First-principles data

| compound | symmetry | case | method | remark | result | experimental value |
|---|---|---|---|---|---|---|
| L12 hafnium trialuminide | - | - | SCAN | - | electronic density of states near the Fermi level (within about 0.2 eV) 0.422 states/eV per atom | - |
| Ag3Au2Cu3 | P4mm | - | GGA-PBEsol | doubtful | electronic density of states near the Fermi level (within about 0.2 eV) 0.241 states/eV per atom | - |
| CdMg2Se4Zn | P4/mmm | -2.25% (110) biaxial strain | GGA-PBEsol | doubtful | electronic density of states near the Fermi level (within about 0.2 eV) 0.112 states/eV per atom | - |
| C2HfZr | P4/mmm | in the HfTiC2 lattice | GGA-PBEsol | - | electronic density of states near the Fermi level (within about 0.2 eV) 0.137 states/eV per atom; Voigt–Reuss–Hill shear modulus 227.2 GPa; Young's modulus (Voigt–Reuss–Hill average) 566.9 GPa; C11 655.8 GPa; C12 297.9 GPa; C13 159.8 GPa | - |
| Cr2P4TaW | Amm2 | +2.25% shear, axes [100] and [010] | GGA-PBEsol | - | electronic density of states near the Fermi level (within about 0.2 eV) 0.445 states/eV per atom; elastic strain energy 4.155 meV per atom; τ_shear 4.387 GPa | - |
| Mo2PtSe2Te4 | P3m1 | - | r2SCAN meta-GGA | - | electronic density of states near the Fermi level (within about 0.2 eV) 0.422 states/eV per atom | - |
| HfS3TeW | P3m1 | - | MS2 | - | electronic density of states near the Fermi level (within about 0.2 eV) 0.415 states/eV per atom | - |
| Au2GeInLa2 | P3m1 | uniaxially strained by +2% along [1-100] | revPBE+D3(BJ) | - | electronic density of states near the Fermi level (within about 0.2 eV) 0.615 states/eV per atom | - |
| NiPbS2 | P-3m1 | - | LAK | - | electronic density of states near the Fermi level (within about 0.2 eV) 0.603 states/eV per atom; Fermi velocity averaged over the Fermi surface 4.105 10⁵ m/s | - |
| rock-salt TiN | Fm-3m | +2% biaxial strain in the (110) plane | RPBE | - | electronic density of states near the Fermi level (within about 0.2 eV) 0.461 states/eV per atom; Fermi velocity averaged over the Fermi surface 6.516 10⁵ m/s; elastic strain energy 12.39 meV per atom; mean biaxial stress (tension positive) 10.17 GPa | - |
| scandium monoantimonide | Fm-3m | in the ScBi lattice | GGA-PBE | - | electronic density of states near the Fermi level (within about 0.2 eV) 0.183 states/eV per atom; Fermi velocity averaged over the Fermi surface 5.980 10⁵ m/s; Voigt–Reuss–Hill shear modulus 30.90 GPa; Young's modulus (Voigt–Reuss–Hill average) 76.51 GPa; C11 108.1 GPa; C12 18.91 GPa | - |
| HfSTe | - | two-dimensional crystal, in-plane εxx = εyy = +1% | WC | - | electronic density of states near the Fermi level (within about 0.2 eV) 0.147 states/eV per atom | - |
| Nb2P4TaW | R3m | - | GGA-PBE | - | electronic density of states near the Fermi level (within about 0.2 eV) 0.856 states/eV per atom | - |
| Ge7KNa | P3m1 | - | r²SCAN+SOC | doubtful | electronic density of states near the Fermi level (within about 0.2 eV) 0.228 states/eV per atom | - |
| TaOTe | Pmn21 | - | r2SCAN meta-GGA | - | electronic density of states near the Fermi level (within about 0.2 eV) 0.595 states/eV per atom | - |
| FeMnNi2 | I-4m2 | - | r2SCAN meta-GGA | not the ground state | electronic density of states near the Fermi level (within about 0.2 eV) 0.428 states/eV per atom; Fermi velocity averaged over the Fermi surface 4.694 10⁵ m/s; DOS spin polarization near EF -34.15 %; maximum local spin moment 3.535 Bohr magnetons | - |
| GeSn | P-3m1 | - | GGA-PBEsol | - | electronic density of states near the Fermi level (within about 0.2 eV) 0.239 states/eV per atom; Fermi velocity averaged over the Fermi surface 4.443 10⁵ m/s; Voigt–Reuss–Hill shear modulus 21.10 GPa; Young's modulus (Voigt–Reuss–Hill average) 55.38 GPa; C11 71.89 GPa; C12 37.39 GPa | - |
| AsCNb2 MAX phase | P63/mmc | - | GGA-PBEsol | - | electronic density of states near the Fermi level (within about 0.2 eV) 0.366 states/eV per atom | - |
| Ca3Hg2 | P4/mbm | +1.5% (110) biaxial strain | PBE+D3(BJ) | - | electronic density of states near the Fermi level (within about 0.2 eV) 0.775 states/eV per atom | - |
| MnFeCo2Ni4 | Pmm2 | - | r2SCAN meta-GGA | - | electronic density of states near the Fermi level (within about 0.2 eV) 0.679 states/eV per atom; DOS spin polarization near EF -58.77 %; maximum local spin moment 3.484 Bohr magnetons | - |
| zirconium disulphide | Fm-3m | - | GGA-PBE | doubtful | electronic density of states near the Fermi level (within about 0.2 eV) 0.124 states/eV per atom | - |
| CuAl2-type dimolybdenum boride | - | - | GGA-PBEsol | - | electronic density of states near the Fermi level (within about 0.2 eV) 0.677 states/eV per atom | - |
| AuInNiZr2 | Cmmm | +1.2% shear, axes [001] and [010] | GGA-PBE | - | electronic density of states near the Fermi level (within about 0.2 eV) 0.586 states/eV per atom | - |
| Pt2Rh | P-3m1 | +2.25% (0001) biaxial strain, out-of-plane dimension fixed | GGA-PBEsol | - | electronic density of states near the Fermi level (within about 0.2 eV) 2.013 states/eV per atom; Fermi velocity averaged over the Fermi surface 3.352 10⁵ m/s | - |
| CdSeSnTe | P3m1 | - | GGA-PBEsol | - | electronic density of states near the Fermi level (within about 0.2 eV) 0.059 states/eV per atom | - |
| GeO5W | Pm | in the SnWO5 lattice | RPBE | doubtful | electronic density of states near the Fermi level (within about 0.2 eV) 0.053 states/eV per atom | - |
| A15 V3Si | Pm-3n | - | GGA-PBEsol | - | electronic density of states near the Fermi level (within about 0.2 eV) 1.483 states/eV per atom; C44 55.73 GPa | C44 = 81 GPa (A15) |
| PbSnZn2 | Pm | in the Zn2PbBi lattice | GGA-PBE | - | electronic density of states near the Fermi level (within about 0.2 eV) 0.440 states/eV per atom; Fermi velocity averaged over the Fermi surface 10.18 10⁵ m/s | - |
| CGeSiSn | Pmm2 | - | revPBE | - | electronic density of states near the Fermi level (within about 0.2 eV) 0.256 states/eV per atom; Fermi velocity averaged over the Fermi surface 8.631 10⁵ m/s | - |
| AuInO | Cmme | - | AM05 | doubtful: it relaxed to a cell whose proportions differ from the given one's by over 8% | electronic density of states near the Fermi level (within about 0.2 eV) 0.088 states/eV per atom | - |
| NbZrC2 | P4/mmm | on the lattice of HfZrC2 | rev-vdW-DF2 | - | electronic density of states near the Fermi level (within about 0.2 eV) 0.335 states/eV per atom | - |
| platinum ditelluride | P-3m1 | -1% (10-10) biaxial strain | PBE+SOC | - | electronic density of states near the Fermi level (within about 0.2 eV) 0.432 states/eV per atom; Fermi velocity averaged over the Fermi surface 5.122 10⁵ m/s | - |